First-principles data

r2SCAN meta-GGA run on BaMg2Sb2 (space group C2/c), neutral Mg-on-Sb antisite, 40-atom cell, from the pure elements finished: E_f = 3.77 eV
DFT (PBEsol) run on wolframite-type ScTaO4, point defect Se_Ta, 1 in 4 finished: substitutional energy = 9.03 eV
LC-ωPBE run on monoclinic CaGa4O7 (space group No. 15), point defect Mo_Ga (site 2 of 2), 1 in 16 (remark: doubtful: differences from other cells or methods may come from unequal k-meshes, smearings or other settings) finished: maximum local spin moment = 0.626 Bohr magnetons
DFT-LDA run on tetragonal Zr2FeIn (space group No. 123), (110) surface plane, 6.7 Å film (remark: doubtful) finished: maximum local spin moment = 0.002 Bohr magnetons